2H-WTe2 in P63/mmc | rVV10 (remark: without LO-TO splitting) | highest phonon wavenumber at q = 0 (without LO–TO splitting): 231 cm-1